r²SCAN run on tetragonal La2Dy2Mg2InAl (P-4m2, tetragonal) finished: bulk modulus B = 49 GPa